Calculated properties

Sb4TeSe2 [R-3m]
functional: r²SCAN+D4
average volume per atom: 29.7 Å^3/atom

CsLaS2 [No. 166]
functional: r2SCAN
shear elastic modulus: 22 GPa
elastic modulus (E): 55 GPa

K2Cd3Te4 [No. 62]
functional: r²SCAN+rVV10
mass density: 4.93 g/cm³
energy above the lowest-energy combination of other phases: -4 meV per atom
cohesion energy: 2.57 eV/atom
experiment: K2Cd3Te4 (orthorhombic): density 4.93 g/cm³ (193 K, X-ray density)

Heusler YAg2In
functional: r²SCAN, with independent particles
extinction coefficient k of the film at 248 nm: 2.31
film refractive index at 248 nm: 1.64